Q: What does DFT (r2SCAN) give for cleavage along the (211) plane of Rh [Fm-3m] (cut across the 0.78 Å interlayer gap) (remark: r2SCAN probably overstates the clean faces' magnetism)?
A: The traction (at a rigid opening of 0.15 Å) is 20.0 GPa, the traction (at a rigid opening of 0.3 Å) is 29.8 GPa, the traction (at a rigid opening of 0.45 Å) is 33.0 GPa, the traction (at a rigid opening of 0.51 Å) is 33.3 GPa, the traction (at a rigid opening of 0.6 Å) is 32.8 GPa and the traction (at a rigid opening of 0.8 Å) is 30.3 GPa.

Q: What does r²SCAN on HSE06 geometries give for the point defect Cu_La in hexagonal La₂O₃ [P-3m1] (charge +1, spin 1/2, about C1 symmetry, nucleus: Cu with 4 O at 1.84 to 1.88 Å and 2 La at 3.21 Å, part of the defect, 3.65 Å from the atom with the most spin) (remark: a lower, rearranged state exists)?
A: The net spin on the atom (in its Voronoi cell) is 0.002 electrons.

Task: estimate the HISS result for the point defect Sc_Zr in monoclinic O₂Zr (net magnetization 1 μB (q = 0), 0 μB (q = -1)) (remark: the same atoms are lower as another defect; the host itself traps this carrier about as well; this method missed its lab check).
Answer: transition level above valence band (0/-1) 1.17 eV and transition level below conduction band (0/-1) 4.97 eV

Task: estimate the ωB97M-V/SMD//B3LYP-D4 result for the third transition state in the aqueous oxidation of the In-As bond of In(OH)2(H2O)-AsH2 (a cluster model of InAs) by H2O2 (no further explicit waters, etchant at 1 mol/L, multistep oxidation; at this point: In-O forms).
Answer: In-As Wiberg bond order (bond to the leaving group) 0.54, intrinsic atomic orbital charge on the central In 1.45 e, intrinsic atomic orbital charge on the leaving As 0.77 e and In-O Wiberg bond order (forming bond) 0.09

Task: estimate the r²SCAN+rVV10 result for a free-standing (101)-oriented anatase TiO₂ film (I41/amd, 6 cation layers thick) (p(2×1), clean surfaces, 2 Ga on Ti sites plus 1 O vacancy per 39 Å², dopants one cation layer below the surface) (remark: not checked against measurements).
Answer: mean effective coordination number of Ga 4.95, mean bond length of Ga 1.909 Å, mean Bader charge of Ga 1.98 e, shortest distance from Ga to Ga 2.85 Å, shortest distance from Ga to O vacancy 2.08 Å and mean change in the bond vectors far from the dopants 0.01 Å

Task: estimate the r²SCAN-D4//ωB97X-D3(BJ) result for gaseous Co(NH2)(iPr-amd)⁺ (quintet, cation of: amido(N,N'-diisopropylacetamidinato)cobalt) (remark: the triplet is spin-contaminated, so the true gap may differ much; a ground state's spin is unsure).
Answer: electronic energy of the triplet relative to the quintet 0.19 eV

Task: estimate the rev-vdW-DF2 result for atomic F on the Al-terminated γ-TiAl(110) surface (indices of the four-atom cell, the most weakly bound atom of an adsorbed layer of 4.4 F atoms/nm² (3 per cell), with the others left on the surface, most stable site).
Answer: vibrational frequency of F in the fixed host (lowest of three modes) 173 cm⁻¹, vibrational frequency of F in the fixed host (middle of three modes) 261 cm⁻¹ and vibrational frequency of F in the fixed host (highest of three modes) 376 cm⁻¹

Task: estimate the optB88-vdW//rev-vdW-DF2 result for the reaction SiH2Cl2* → SiHCl2* + H* on Si-terminated PtSi(011) (axes b < a < c) precovered with 4.4 PF3 per nm² (surface cell area 1.58 nm²) (remark: the same calculation in rev-vdW-DF2 missed its lab check on clean surfaces' barriers; the layer has a lower arrangement that the search missed; the barrier may be too high, as the path starts above the reactants' lowest state; the layer rearranges into a higher form than its reference, and a lower one may exist; the search may have missed a lower arrangement of the layer).
Answer: activation barrier from the adsorbed reactant 0.91 eV, energy of the transition state relative to the gas-phase reactant 0.54 eV and energy of the transition state less that on the clean surface, both relative to the gas 0.61 eV

Task: estimate the r²SCAN on HSE06 geometries result for Y on Ge's site in rutile GeO2 [P42/mnm] (charge 0, spin 1/2, about Cs symmetry, nucleus: Ge with 6 O at 1.87 to 1.92 Å, 3.22 Å from the atom with the most spin).
Answer: quadrupole coupling eQVzz/h of ⁷³Ge 18.0 MHz and net spin on the atom (in its Voronoi cell) -0.002 electrons

Q: What does hybrid DFT (HSE06) give for Ir on In's site in bixbyite In2O3 [Ia-3] (on the In site with 6 O neighbours at a mean 2.18 Å, net spin 2 μB at charge +2 and 1 μB at charge +1) (remark: the host also self-traps holes; such barriers missed their lab check, and real ones can be far lower)?
A: The Marcus capture barrier (hole capture at charge +1) is 0.05 eV.

Q: What does DFT (r2SCAN) give for Ru [Fm-3m] (under a constant hydrostatic pressure of 8 GPa, in shear on (111) along [11-2], other stresses relaxed, stress and strain counted from the hydrostatic state)?
A: The lowest phonon frequency (over a small supercell's wavevectors without the translations, negative if imaginary, at 7% shear strain) is 2.51 THz.

Q: What does DFT (r2SCAN) give for an O atom (bonded to 3 In and 1 Ga; 3.70 Å from the defect) at interstitial H (charge -1; as a hydroxyl; nearest metals In at 2.6 Å, In at 2.6 Å, In at 2.6 Å, Ga at 2.8 Å and In at 2.9 Å) in amorphous oxide of In and Ga in the atomic ratio 2:1 (remark: such values missed their lab check; a learned potential made the glass; it may ionize in a larger cell; metals trap two of the electrons, and in HSE06 such forms are almost never as stable as charge +1)?
A: The quadrupole coupling C_Q of ¹⁷O is 2.75 MHz and the field-gradient asymmetry η is 0.52.